Compound, Case, Functional, Remark, Result
amorphous SiO2 on amorphous InGaZnO4 (model 2), In atom (bonded to 5 O at 2.05 to 2.23 Å and 1 F at 2.20 Å; bonded to the added F; 2.6 Å into the amorphous InGaZnO4 from the interface) at an O vacancy with added F (charge +1; 3.5 Å into the amorphous InGaZnO4 from the interface) in a stack, PBEsol ΔSCF on HSE06 geometries, atoms' shifts narrowly missed their lab check; one small model of the interface, In 3d XPS peak shift toward higher binding energy from the average position inside the amorphous InGaZnO₄ before the defect is introduced 0.65 eV; initial-state part of ΔEB(In 3d) w.r.t. the mean EB of interior sites in amorphous InGaZnO₄ with the defect absent 0.57 eV; core-hole relaxation contribution to the In 3d chemical shift vs. the defect-free a-InGaZnO₄ interior average 0.08 eV
a-InGaZnO₄ obtained at a quenching rate of 3 K ps⁻¹, "In atom (with a share of the trapped electrons; neighbours O at 2.20, 2.27, 2.28, 2.29 and 2.41 Å; nearest metal Ga at 2.86 Å; 1.78 Å from the defect) at an O vacancy with one H 2.3 Å away (charge -1; as H on metal; the missing O was bonded to 2 In and 1 Ga; the metals nearest to the vacant site are Ga at 1.4 Å, In at 1.8 Å, In at 2.2 Å, Ga at 3.3 Å and Zn at 3.5 Å)", r2SCAN ΔSCF, "not checked against measurements; a learned potential made the glass; metals trap two of the electrons, and in HSE06 such forms are almost never as stable as charge +1; without the cell's charged background, about 0.2 eV higher per unit of positive charge", In 3d core-level binding energy shift relative to the In average in the defect-free film 0.04 eV
amorphous In-Ga-Zn-O (In:Ga:Zn = 3:2:1), "In atom (with a share of the trapped electrons; neighbours O at 2.12, 2.20, 2.21 and 2.34 Å; nearest metal Ga at 2.69 Å; 4.77 Å from the defect) at interstitial H (charge -1; as a hydroxyl; nearest metals Ga at 2.3 Å, In at 2.5 Å, Ga at 2.5 Å, In at 2.6 Å and In at 2.9 Å)", LAK ΔSCF on r2SCAN geometries, "not checked against measurements; a learned potential made the glass; metals trap two of the electrons, and in HSE06 such forms are almost never as stable as charge +1; includes a lasting rearrangement of the glass; without the cell's charged background, about 0.2 eV higher per unit of positive charge", In 3d core-level binding energy shift relative to the In average in the defect-free film -0.08 eV
amorphous InZnO_x (In/Zn = 5/1), "In atom (neighbours O at 2.07, 2.09, 2.09 and 2.12 Å; nearest metal In at 3.21 Å; 2.21 Å from the defect) at an O vacancy (charge +2; the missing O was bonded to 3 In; nearest metals In at 2.2 Å, In at 2.4 Å, In at 2.7 Å, Zn at 2.9 Å and In at 3.4 Å)", HSE06 ΔSCF on r2SCAN geometries, "not checked against measurements; a learned potential made the glass; without the cell's charged background, about 0.2 eV higher per unit of positive charge", In 3d core-level binding energy shift relative to the In average in the defect-free film 0.90 eV
amorphous In-Zn oxide (In:Zn = 1:5), "In atom (neighbours O at 2.14, 2.17, 2.23, 2.31 and 2.34 Å; H at 1.81 Å; nearest metal Zn at 2.75 Å; 1.81 Å from the defect) at interstitial H (charge -1; as H on metal; nearest metals In at 1.8 Å, Zn at 1.8 Å, Zn at 2.8 Å, Zn at 2.9 Å and Zn at 3.0 Å)", r2SCAN ΔSCF, "not checked against measurements; a learned potential made the glass; usually not the lowest form at this charge; without the cell's charged background, about 0.2 eV higher per unit of positive charge", In 3d core-level binding energy shift relative to the In average in the defect-free film -0.45 eV
amorphous In-Ga-Zn-O (In:Ga:Zn = 5:1:3), "In atom (with a share of the trapped electrons; neighbours O at 2.18, 2.19, 2.28, 2.31 and 2.52 Å; nearest metal In at 2.91 Å; 1.89 Å from the defect) at an O vacancy with one H 2.5 Å away (charge -1; as H on metal; the missing O was bonded to 2 In, 1 Ga and 1 Zn; the metals nearest to the vacant site are In at 1.8 Å, In at 1.9 Å, In at 2.7 Å, In at 3.3 Å and Ga at 3.6 Å)", r2SCAN ΔSCF, "not checked against measurements; a learned potential made the glass; it may ionize in a larger cell; metals trap two of the electrons, and in HSE06 such forms are almost never as stable as charge +1; without the cell's charged background, about 0.2 eV higher per unit of positive charge", In 3d core-level binding energy shift relative to the In average in the defect-free film -0.37 eV
amorphous InGaO_x (In/Ga = 1/1), "In atom (with a share of the trapped electrons; neighbours O at 2.09, 2.22, 2.30 and 2.34 Å; nearest metal In at 2.80 Å; 4.23 Å from the defect) at interstitial H (charge -1; as a hydroxyl; nearest metals In at 2.5 Å, In at 2.5 Å, In at 2.6 Å, In at 2.8 Å and Ga at 3.0 Å)", r2SCAN ΔSCF, "not checked against measurements; a learned potential made the glass; metals trap two of the electrons, and in HSE06 such forms are almost never as stable as charge +1; includes a lasting rearrangement of the glass; without the cell's charged background, about 0.2 eV higher per unit of positive charge", In 3d core-level binding energy shift relative to the In average in the defect-free film 0.03 eV
zincblende InP, "complex of N incorporated on the P sublattice and a vacancy on the P sublattice, charge +3, atom: In with 1 N at 2.16 Å, 2 P at 2.53 Å and 1 In at 3.40 Å, 2.2 Å from the defect", r2SCAN ΔSCF, "such values missed their lab check, which had only other elements; one k-point can split like atoms by about 0.3 eV", "EB(In 3d) − EB(In 3d, perfect crystal) 1.38 eV; initial-state component of the indium 3d XPS chemical shift, referenced to the defect-free host 1.31 eV; screening contribution to the In 3d binding-energy shift with respect to the pristine crystal 0.07 eV"
amorphous In-Ga-Zn-O (In:Ga:Zn = 1:4:1), "In atom (neighbours O at 2.05, 2.08, 2.12, 2.19 and 2.26 Å; nearest metal Zn at 3.04 Å; 2.79 Å from the defect) at an O vacancy (charge +2; the missing O was bonded to 2 In and 1 Ga; nearest metals In at 2.3 Å, Ga at 2.7 Å, In at 2.8 Å, Ga at 3.1 Å and Ga at 3.3 Å)", r2SCAN ΔSCF, "not checked against measurements; a learned potential made the glass; without the cell's charged background, about 0.2 eV higher per unit of positive charge", In 3d core-level binding energy shift relative to the In average in the defect-free film -0.09 eV
amorphous In2O3, "In atom (neighbours O at 2.07, 2.12, 2.16, 2.27, 2.27 and 2.30 Å; nearest metal In at 3.09 Å; 2.69 Å from the defect) at interstitial H (charge +1; as a hydroxyl; nearest metals In at 2.4 Å, In at 2.4 Å, In at 2.5 Å, In at 2.7 Å and In at 3.5 Å)", r2SCAN ΔSCF, "not checked against measurements; a learned potential made the glass; the structure isn't a minimum in HSE06; without the cell's charged background, about 0.2 eV higher per unit of positive charge", In 3d core-level binding energy shift relative to the In average in the defect-free film 0.14 eV
amorphous In-Ga-Zn-O (In:Ga:Zn = 2:3:1), "In atom (with a share of the trapped electrons; neighbours O at 2.09, 2.24, 2.32, 2.36 and 2.43 Å; nearest metal Ga at 2.66 Å; 1.85 Å from the defect) at an O vacancy (charge 0; the missing O was bonded to 2 In and 2 Ga; nearest metals Ga at 1.6 Å, In at 1.8 Å, In at 2.5 Å, Ga at 2.8 Å and Zn at 2.9 Å)", HSE06 ΔSCF on r2SCAN geometries, not checked against measurements; a learned potential made the glass, In 3d core-level binding energy shift relative to the In average in the defect-free film -0.13 eV
amorphous HfO2 on amorphous InGaZn4O7, In atom (bonded to 5 O at 2.11 to 2.20 Å; 5.0 Å from the defect's centre; 2.9 Å into the amorphous InGaZn4O7 from the interface) at an O vacancy with added 2 H (charge +4; 2.0 Å into the amorphous InGaZn4O7 from the interface) in a stack, PBEsol ΔSCF on HSE06 geometries, atoms' shifts narrowly missed their lab check; one small model of the interface; includes a wider rearrangement of the stack; the passivant doesn't stay bonded at the defect, "In 3d BE shift vs. the same atom without the defect 0.70 eV; initial-state component of the In 3d CLS vs. the same atom in the defect-free cell 0.74 eV; In 3d chemical shift due to final-state effects, relative to the same atom in the defect-free system -0.04 eV"
amorphous InZnO_x (In/Zn = 2/1), "In atom (with a share of the trapped electrons; neighbours O at 2.14, 2.15, 2.15 and 2.21 Å; nearest metal In at 2.73 Å; 2.3 Å from the defect) at an O vacancy holding one H (charge -1; as H on metal; the missing O was bonded to 3 In; nearest metals In at 1.7 Å, In at 2.3 Å, In at 2.5 Å, In at 3.0 Å and In at 3.0 Å)", HSE06 ΔSCF on r2SCAN geometries, "not checked against measurements; a learned potential made the glass; the structure isn't a minimum in HSE06; it may ionize in a larger cell; metals trap two of the electrons, and in HSE06 such forms are almost never as stable as charge +1; without the cell's charged background, about 0.2 eV higher per unit of positive charge", In 3d core-level binding energy shift relative to the In average in the defect-free film -0.32 eV
amorphous InGaO_x (In/Ga = 3/1), "In atom (with a share of the trapped electrons; neighbours O at 2.05, 2.22, 2.23, 2.39 and 2.42 Å; nearest metal In at 2.95 Å; 4.48 Å from the defect) at interstitial H (charge -1; as a hydroxyl; nearest metals Ga at 2.3 Å, In at 2.7 Å, In at 2.8 Å, In at 2.9 Å and In at 3.1 Å)", LAK ΔSCF on r2SCAN geometries, "not checked against measurements; a learned potential made the glass; metals trap two of the electrons, and in HSE06 such forms are almost never as stable as charge +1; includes a lasting rearrangement of the glass; without the cell's charged background, about 0.2 eV higher per unit of positive charge", In 3d core-level binding energy shift relative to the In average in the defect-free film -0.14 eV
amorphous InGaO_x (In/Ga = 2/1), "In atom (with a share of the trapped electrons; neighbours O at 2.21, 2.25, 2.31, 2.35 and 2.40 Å; nearest metal In at 2.84 Å; 5.91 Å from the defect) at interstitial H (charge -1; as a hydroxyl; nearest metals In at 2.5 Å, In at 2.6 Å, In at 2.7 Å, Ga at 2.8 Å and Ga at 3.1 Å)", HSE06 ΔSCF on r2SCAN geometries, "not checked against measurements; a learned potential made the glass; metals trap two of the electrons, and in HSE06 such forms are almost never as stable as charge +1; includes a lasting rearrangement of the glass; without the cell's charged background, about 0.2 eV higher per unit of positive charge", In 3d core-level binding energy shift relative to the In average in the defect-free film -0.36 eV